First-principles data

Compound  Symmetry  Case  Functional  Result  experiment
Cu1 Li1 Sn2  P-3m1, no. 164  -  PBE  lattice constant a 4.236 Å; lattice constant c 5.506 Å; density 5.975 g/cm³; mean distance to the nearest neighbour 2.700 Å; shortest distance between two atoms 2.682 Å  -
ZrTa2C3  P-3m1  -  PBE  lattice constant a 3.212 Å; lattice constant c 7.882 Å  -
Sn3SiC4  P-43m  P substituting for Sn, 1 in 12  PBE  lattice constant a 4.852 Å; mean distance from the doped site to its 4 nearest neighbours 1.868 Å; change in volume per atom -2.987 %  -
ordered WSe0.25Te1.75  Pm, no. 6  -  rVV10  lattice constant a 6.173 Å; lattice constant b 3.565 Å; lattice constant c 14.18 Å  -
rutile-type RuO2  -  -  PBEsol  lattice constant a 4.468 Å; lattice constant c 3.092 Å  a = 4.51, c = 3.11 Å (tetragonal)
In4TeSeS2  P3m1  Br substituting for S (site 2 of 2), 1 in 8  PBE+D3(BJ)  lattice constant a 4.063 Å; lattice constant c 16.67 Å; mean distance from the doped site to its 3 nearest neighbours 2.844 Å; change in volume per atom 1.453 %  -
TiGeO4  Cmmm  -  PBEsol  lattice constant a 6.429 Å; lattice constant b 6.404 Å; lattice constant c 2.894 Å; density 5.143 g/cm³; mean distance to the nearest neighbour 1.912 Å; mean distance from Ge to its 6 nearest neighbours 1.907 Å  -
Ge1 Mo1 Si1  I4mm, no. 107  -  PBEsol  lattice constant a 3.246 Å; lattice constant c 8.011 Å  -
Ag1 Al1 O12 Sb4  P2/m, no. 10  point defect Sn_Sb (site 2 of 2), doped with 25% tin  PBEsol  lattice constant a 4.421 Å; lattice constant b 9.159 Å; lattice constant c 5.188 Å; mean distance from the doped site to its 6 nearest neighbours 2.069 Å; change in volume per atom -1.862 %  -
ordered In0.5Al0.5N  P3m1, no. 156  -  PBEsol  lattice constant a 3.308 Å; lattice constant c 5.455 Å; density 5.457 g/cm³; mean distance to the nearest neighbour 1.955 Å; mean distance from Al to its 4 nearest neighbours 1.956 Å  -
As2 Ga3 In1 P2  Cm, no. 8  -  PBEsol  lattice constant a 13.25 Å; lattice constant b 3.997 Å; lattice constant c 6.939 Å; density 4.915 g/cm³; mean distance to the nearest neighbour 2.399 Å; β of the conventional cell 99.94 °  -
Ba3 O7 Ti2  Fmm2, no. 42  point defect N_O (site 3 of 3), 1-in-14 replacement  r2SCAN  lattice constant a 5.681 Å; lattice constant b 21.44 Å; lattice constant c 5.697 Å; mean distance from the doped site to its 2 nearest neighbours 2.085 Å; change in volume per atom 0.637 %  -